First-principles data

Compound & System & Functional & pre-kick mean N-B bond length to the surface [Å] & net atomic charge from Bader analysis of the N atom about to be kicked [e] & pre-recoil average Bader net charge of the boron atoms bonded to it [e] \\
\hline
unsupported monolayer h-BN & recoil ejection of N from the surface, recoil of the topmost N atom (3 N-B bonds to the surface) at 50° to the outward normal, random open azimuth, 4.06 nm² supercell at 0 K & DFT (r2SCAN) & 1.44 & -2.22 & 2.22 \\